Computed values

Crystal; Space group; Case; Theory; Result
PbF3; R-3; -; r²SCAN; "mass density 6.02 g/cc; E_coh 3.64 eV/atom"
NaLi4Tc3O13; P6_3; no spin; r²SCAN; "mass density 2.96 g/cc; E_coh 4.77 eV/atom"
RbZn4P3; P4/mmm; -; LAK; "mass density 4.29 g/cc; E_compound − E_competing phases -11 meV per atom"
double perovskite Ba2InNbO6; -; -; r²SCAN; "mass density 6.70 g/cc; E_compound − E_competing phases -75 meV per atom; E_coh 5.90 eV/atom"
Ta3CN; P3m1; -; r²SCAN; "mass density 15.03 g/cc; E_coh 8.09 eV/atom; DOS at EF 0.138 per eV per atom"
Li5Mn2CoP2H4; Fmmm; -; r²SCAN; "mass density 2.70 g/cc; E_compound − E_competing phases 129 meV per atom; E_coh 2.95 eV/atom; DOS at EF 0.06 per eV per atom"
NaRuO2; C2/m; -; r²SCAN; "mass density 6.02 g/cc; E_compound − E_competing phases 60 meV per atom; E_coh 4.57 eV/atom; DOS at EF 0.11 per eV per atom"
SrSb2; P21/m; -; r²SCAN; "mass density 5.64 g/cc; E_compound − E_competing phases -3 meV per atom; E_coh 3.10 eV/atom; DOS at EF 0.05 per eV per atom"